First-principles data

We ran r²SCAN on AlCuCa₂As₂Se [P2/m] and found that its computed bandgap energy is 0.94 eV.